Computed values

We ran r²SCAN+rVV10 on the band of the Hf-N stretch of N bonded to two C and Hf (mixed with the rock of CH3 bonded to N; symmetric N-C stretch of CH3 bonded to N; the higher in wavenumber of 2 such; 2 modes per cell) at the reacting site after the step Al-O-H* + Hf(NMe2)4 → Al-O-Hf(NMe2)3* + HNMe2 (earlier: AlMe3 monomer binds at O-H and loses Me as CH4, then H2O replaces the grafted group's Me with OH, releasing CH4 (twice)) on (101)-oriented alpha-cristobalite SiO2 with 4.9 Q3 Si-OH surface sites per nm² (cell area 1.6 nm²) (remark: such values missed their lab check in r2SCAN+rVV10; the product may have lower forms) and found that its harmonic wavenumber (intensity-weighted mean) is 539 cm-1 and its harmonic wavenumber with D in place of H is 478 cm-1.
We ran DFT (PBEsol) on the band of the Mo-S stretch of S bonded to Ge and Mo (one mode per cell) at the reacting site after the step S-H* + MoO2Cl2 → S-MoO2Cl* + HCl on fully passivated Ge(100)-2×1 with one SH on each dimer atom along one side of the row and one H on each along the other (cell area 1.3 nm²) (remark: the product may have lower forms) and found that its harmonic wavenumber is 443 cm-1.